Computed values

| Formula | Space group | Case | Theory | Remark | Result |
|---|---|---|---|---|---|
| MnPtZn₂ | No. 225 | double counting: fixed, bands: r2scan, kelvin: 600 | r2SCAN+DMFT at 600 K with a fixed double counting, paramagnetic, with an assumed rate for phonons | - | electrical resistivity ρ of the paramagnetic phase at 600 K from DMFT 180 μΩ-cm; thermopower S (DMFT, PM phase, 600 K) 4 μV K⁻¹ |
| PrMn₂Si₂ | No. 139 | j: 0.6, double counting: fixed, bands: r2scan, kelvin: 600 | r2SCAN+DMFT at 600 K with J = 0.6 eV and a fixed double counting, paramagnetic, with an assumed rate for phonons | - | electrical resistivity ρ of the paramagnetic phase at 600 K from DMFT 211 μΩ-cm; thermopower S (DMFT, PM phase, 600 K) -4 μV K⁻¹ |
| Fe₅Ga₂Si | No. 139 | j: 0.3, double counting: fixed, bands: r2scan, kelvin: 600 | r2SCAN+DMFT at 600 K with J = 0.3 eV and a fixed double counting, paramagnetic, with an assumed rate for phonons | with mostly assumed scattering | electrical resistivity ρ of the paramagnetic phase at 600 K from DMFT 64 μΩ-cm |
| ScMn₆Si₆ | No. 191 | j: 0.95, double counting: fixed, bands: r2scan, kelvin: 600 | r2SCAN+DMFT at 600 K with J = 0.95 eV and a fixed double counting, paramagnetic, with an assumed rate for phonons | - | electrical resistivity ρ of the paramagnetic phase at 600 K from DMFT 143 μΩ-cm |
| Gd₂Mn₂C₃ | No. 12 | double counting: fixed, bands: pbesol, kelvin: 600 | PBEsol+DMFT at 600 K with a fixed double counting, paramagnetic, with an assumed rate for phonons | with mostly assumed scattering | electrical resistivity ρ of the paramagnetic phase at 600 K from DMFT 114 μΩ-cm; thermopower S (DMFT, PM phase, 600 K) -6 μV K⁻¹ |
| Co₂VAl | No. 225 | double counting: fixed, bands: pbesol, kelvin: 600 | PBEsol+DMFT at 600 K with a fixed double counting, paramagnetic, with an assumed rate for phonons | - | electrical resistivity ρ of the paramagnetic phase at 600 K from DMFT 122 μΩ-cm; thermopower S (DMFT, PM phase, 600 K) -35 μV K⁻¹ |
| calcium ferrate(IV) | No. 62 | double counting: following, bands: pbesol, kelvin: 600 | PBEsol+DMFT at 600 K, paramagnetic, with an assumed rate for phonons | - | electrical resistivity ρ of the paramagnetic phase at 600 K from DMFT 479 μΩ-cm; thermopower S (DMFT, PM phase, 600 K) -3 μV K⁻¹ |
| Fe2Si | P-3m1 | j: 1.3, double counting: fixed, bands: r2scan, kelvin: 600 | r2SCAN+DMFT at 600 K with J = 1.3 eV and a fixed double counting, paramagnetic, with an assumed rate for phonons | - | electrical resistivity ρ of the paramagnetic phase at 600 K from DMFT 254 μΩ-cm; thermopower S (DMFT, PM phase, 600 K) 10.4 μV K⁻¹ |